Calculated properties

The V_O-V_O associate in MgO (magnesium oxide) (charge +1, spin 1/2, about D2h symmetry, nucleus: Mg with 5 O at 2.03 to 2.10 Å, with the most spin, mean of 4 alike) was studied in PBEsol on HSE06 geometries (remark: the isotropic part lacks core polarization), where its isotropic HFCC of magnesium-25 equals -10.2 MHz and its ²⁵Mg axial hyperfine parameter b (A∥ = a + 2b) equals -1.06 MHz.